{"formula": "Ge3SiC", "sg": "Cm, monoclinic", "case": "(010) surface plane, 7.3 Å thin film", "xc": "HSE", "remark": "doubtful: it includes the strain energy of another functional's geometry", "γ_surf [J/m²]": 1.08}
{"formula": "Sr6TiO8", "sg": "Fm-3m, cubic", "xc": "GGA-PBEsol", "remark": "doubtful", "directionally averaged hole effective mass (harmonic mean) [m_e]": 1.256}
{"formula": "PtTeSe4", "sg": "P-1, triclinic", "case": "sheet, thickness of 3 layers", "xc": "r2SCAN+D3(BJ)", "directionally averaged hole effective mass (harmonic mean) [m_e]": 0.477}
{"formula": "MgZn2SSe2", "sg": "Imm2, orthorhombic", "case": "(010) surface plane, 10.0 Å thin film", "xc": "HSE12", "calculated E_g^dir [eV]": 3.420}
{"formula": "In8Sn3", "sg": "C2/m, monoclinic", "case": "(100) surface plane, 15.3 Å thin film", "xc": "vdW-DF", "remark": "doubtful: the cells may differ in a second way, such as a distortion that only some of them made, so their differences needn't come from the stated change", "work function [eV]": 3.69}
{"formula": "ordered PdIn0.5Ga0.5", "sg": "P63/mmc, hexagonal", "case": "(11-20) surface plane, 8.3 Å thin film", "xc": "HSE", "D(E) averaged from about 0.2 eV below to about 0.2 eV above E_F [states/eV per atom]": 0.332}
{"formula": "ScZrRuGa", "sg": "P4mm", "case": "neutral Zr-on-Ga antisite, 32-atom cell, from the pure elements", "xc": "SevenNet-0 (machine-learned potential)", "E_f [eV]": 1.42}
{"formula": "YbFe4Ge2", "sg": "P42/mnm, tetragonal", "case": "(100) surface plane, 7.1 Å thin film", "xc": "HSE03", "net magnetization [Bohr magnetons per atom]": 1.46}
{"formula": "Sc6IrO12", "sg": "R-3, rhombohedral", "case": "neutral Ir_i, 38-atom supercell, referenced to the pure elements", "xc": "HSE", "remark": "doubtful: it includes the strain energy of another functional's geometry", "E_f [eV]": 0.75}
{"formula": "Au7AgIn2Sn2", "sg": "C2/m, monoclinic", "case": "Bi_Sn, site fraction 1/4", "xc": "HSE", "remark": "doubtful", "D(E) averaged from about 0.4 eV below to about 0.4 eV above E_F [states/eV per atom]": 0.288}
{"formula": "SnGe3Si10", "sg": "R3m, rhombohedral", "case": "In_Si (site 7 of 10), site fraction 1/30", "xc": "GGA-PBEsol", "substitutional energy [eV]": 0.92}
{"formula": "Co3Ni2", "sg": "R-3m", "case": "(10-11) surface, 6.3 Å film", "xc": "r²SCAN", "net magnetization [Bohr magnetons per atom]": 1.44}